DFT results

perturbation theory (r2SCAN) gives BiLa₃S₆ [P2₁/m] (temperature: 900, bands: hse06, carriers: holes, doping: 19) an ε∞ (AMSET input) of 8.2.

ensemble Monte Carlo (on r2SCAN's valleys corrected by HSE06) predicts that monoclinic Ga₂O₃ has an electron v_avg from x = 0 to 50 nm under an applied field of 20 kV/cm of 0.42 10⁷ cm/s and an electron vd (20 kV/cm) of 0.474 10⁷ cm/s.

r2SCAN gives the (103) AgCuZn₂ surface [P4/mmm] a surface energy per unit area of 1.18 J/m².

r2SCAN gives In₃Sn [C2/m] a volume of 26.6 A^3/atom.

r2SCAN predicts that the (001) BNbRu surface [Pmma] has a surface energy per unit area of 3.13 J/m².

r2SCAN+rVV10, with independent particles gives Pd₂PrSn₄ [Pnma] an Im(ñ) of the film at 365 nm of 3.05 and a refractive index n of the film at 365 nm of 2.03.

r2SCAN+U gives black dioptase (CuSiO3) [R-3] a largest atomic magnetic moment of 0.71 μ_B, a spontaneous magnetization of 0.00 T and a magnetic energy difference ΔE = E_other − EFM (lowest-energy other order) of -14 meV per magnetic atom.

r2SCAN+U predicts that Lu2NiMnO6 [P21/c] has a rigidity modulus of 96 GPa and a Young modulus of 248 GPa.

G₀W₀@r2SCAN predicts that BaN₂Si [Cmce] has an electron complexity factor (G0W0) of 3.9, a G0W0 electron effective mass along the lightest direction of 0.70 m₀, an electron effective mass m* from one-shot GW along the axis of largest mass of 1.14 m₀, an assured n-type complexity factor calculated with G0W0 of 3.9 and an assured electron density-of-states effective mass (G0W0) of 2.32 m₀.

r2SCAN+rVV10 predicts that GePb₃S₄ [Pmn2₁] has a theoretical bandgap energy of 0.99 eV.

PBEsol gives Fe2TiO5 [Cmcm] (temperature: 300, grain: 50) a 4ph share of the total scattering rate of heat-carrying phonons in a PBEsol phonon BTE calculation at 300 K of 9.9 % and a phonon mean free path at 50% cumulative lattice thermal conductivity at 300 K (BTE, PBEsol) of 58.1 nm.

r2SCAN+rVV10 predicts that the (010) As₂Sn₂Te₅ surface [Cm] has a surface energy per unit area of 0.45 J/m².